DFT results

PET-MAD-S 1.6 (machine-learned potential) run on In5GaP3As3 (Pm), neutral Ga-on-In antisite (site 5 of 5), 24-atom cell, from the pure elements finished: defect formation energy = 0.03 eV
r2SCAN run on monoclinic Ge4Mo3Si4Ta (Pm, no. 6), Ga_Si defect (next to 3 Ge, 3 Mo, 2 Si and 1 Ta), 12.5% Ga finished: lattice constant a = 6.266 Å, lattice constant b = 3.384 Å, lattice constant c = 8.642 Å, mean distance from the doped site to its 9 nearest neighbours = 2.643 Å, change in volume per atom = 0.765 %